At the r2SCAN+rVV10 shifted to the HSE06 gap level, monoclinic K2Mg(CO3)2·4H2O (P21/c) shows a direct absorption onset at α = 1 μm⁻¹ of 7.87 eV, a theoretical blueshift of the absorption onset from the bandgap of 1.08 eV, a direct absorption onset at α = 10 μm⁻¹ of 8.65 eV, an α at 589 nm (direct transitions only) of 0.00 per μm and a photovoltaic efficiency limit of a 0.5 μm film from direct optical transitions of 0.0 %.

At the r2SCAN+rVV10 shifted to the HSE06 gap level, triclinic C15H10BF2NO (P-1) shows a direct absorption onset at α = 1 μm⁻¹ of 2.84 eV, a theoretical blueshift of the absorption onset from the bandgap of 0.05 eV, a direct absorption onset at α = 10 μm⁻¹ of 3.10 eV, an α at 589 nm (direct transitions only) of 0.00 per μm and a photovoltaic efficiency limit of a 0.5 μm film from direct optical transitions of 6.5 %.

According to r2SCAN+rVV10 shifted to the HSE06 gap, triclinic InAuK2Cl6 (P1) has a direct absorption onset at α = 1 μm⁻¹ of 4.25 eV, a theoretical blueshift of the absorption onset from the bandgap of 0.24 eV, a direct absorption onset at α = 10 μm⁻¹ of 4.88 eV, an α at 589 nm (direct transitions only) of 0.00 per μm and a photovoltaic efficiency limit of a 0.5 μm film from direct optical transitions of 0.0 %.

At the r2SCAN+rVV10 shifted to the HSE06 gap level, rhombohedral LaAg2LiCl6 (R3) shows a direct absorption onset at α = 1 μm⁻¹ of 4.70 eV, a theoretical blueshift of the absorption onset from the bandgap of 0.35 eV, a direct absorption onset at α = 10 μm⁻¹ of 5.35 eV, an α at 589 nm (direct transitions only) of 0.00 per μm and a photovoltaic efficiency limit of a 0.5 μm film from direct optical transitions of 0.0 %.

According to r2SCAN+rVV10 shifted to the HSE06 gap, C15H8N2OS (P21) has a direct absorption onset at α = 1 μm⁻¹ of 2.82 eV, a theoretical blueshift of the absorption onset from the bandgap of 0.19 eV, a direct absorption onset at α = 10 μm⁻¹ of 3.00 eV, an α at 589 nm (direct transitions only) of 0.00 per μm and a photovoltaic efficiency limit of a 0.5 μm film from direct optical transitions of 5.9 %.

At the r2SCAN shifted to the HSE06 gap + SOC level, RbTlI2 (R-3m) shows a direct absorption onset at α = 1 μm⁻¹ of 3.50 eV, a theoretical blueshift of the absorption onset from the bandgap of 0.07 eV, a direct absorption onset at α = 10 μm⁻¹ of 3.87 eV, an α at 589 nm (direct transitions only) of 0.00 per μm and a photovoltaic efficiency limit of a 0.5 μm film from direct optical transitions of 1.3 %.

At the r2SCAN+U shifted to the HSE06 gap level, tetragonal Al2CeLaO6 (P4/mmm) shows a direct absorption onset at α = 1 μm⁻¹ of 5.31 eV, a theoretical blueshift of the absorption onset from the bandgap of 2.00 eV, a direct absorption onset at α = 10 μm⁻¹ of 6.38 eV, an α at 589 nm (direct transitions only) of 0.00 per μm and a photovoltaic efficiency limit of a 0.5 μm film from direct optical transitions of 0.0 %.

According to r2SCAN+U shifted to the HSE06 gap, CsSrMoF6 (Imma) has a direct absorption onset at α = 1 μm⁻¹ of 6.55 eV, a theoretical blueshift of the absorption onset from the bandgap of 2.87 eV, a direct absorption onset at α = 10 μm⁻¹ of 7.73 eV, an α at 589 nm (direct transitions only) of 0.00 per μm and a photovoltaic efficiency limit of a 0.5 μm film from direct optical transitions of 0.0 %.

According to r2SCAN shifted to the HSE06 gap, SrSnF6 (R-3) has a direct absorption onset at α = 1 μm⁻¹ of 7.69 eV, a theoretical blueshift of the absorption onset from the bandgap of 0.09 eV, a direct absorption onset at α = 10 μm⁻¹ of 8.34 eV, an α at 589 nm (direct transitions only) of 0.00 per μm and a photovoltaic efficiency limit of a 0.5 μm film from direct optical transitions of 0.0 %.

At the r2SCAN shifted to the HSE06 gap level, SrCu2F6 (C2/m) shows a direct absorption onset at α = 1 μm⁻¹ of 4.91 eV, a theoretical blueshift of the absorption onset from the bandgap of 0.01 eV, a direct absorption onset at α = 10 μm⁻¹ of 5.00 eV, an α at 589 nm (direct transitions only) of 0.00 per μm and a photovoltaic efficiency limit of a 0.5 μm film from direct optical transitions of 0.0 %.

According to r2SCAN shifted to the HSE06 gap, tetragonal VBeNaO4 (I-4) has a direct absorption onset at α = 1 μm⁻¹ of 5.35 eV, a theoretical blueshift of the absorption onset from the bandgap of 0.07 eV, a direct absorption onset at α = 10 μm⁻¹ of 5.38 eV, an α at 589 nm (direct transitions only) of 0.00 per μm and a photovoltaic efficiency limit of a 0.5 μm film from direct optical transitions of 0.0 %.

According to r2SCAN shifted to the HSE06 gap, Cs3TcH8 (I-42m) has a direct absorption onset at α = 1 μm⁻¹ of 3.42 eV, a theoretical blueshift of the absorption onset from the bandgap of 0.25 eV, a direct absorption onset at α = 10 μm⁻¹ of 5.67 eV, an α at 589 nm (direct transitions only) of 0.00 per μm and a photovoltaic efficiency limit of a 0.5 μm film from direct optical transitions of 1.5 %.